First-principles data

formula & space group & functional & remark & result \\
\hline
Ti2CoAl8 & P4/mmm & EAM (force field) & - & min. optical phonon freq. at Γ (imag. as negative) 70.68 cm^-1 \\
In2GaAl3Sb6 & P3m1 & DFT (r2SCAN) & doubtful: the gap is so narrow that the bands may be inverted & directional harmonic mean hole mass ⟨1/mh*⟩⁻¹ 0.120 mₑ \\